DFT results

- 1T-TiTe2 [P-3m1], I substituting for Te, 1 in 18: TPSS (remark: doubtful: it includes the strain energy of another functional's geometry) substitution energy -0.04 eV
- delta-MoN [P6_3mc, hexagonal], C atom occupying a N lattice site (site 2 of 2), substitution level 1/16: GGA-PBE substitution energy 0.78 eV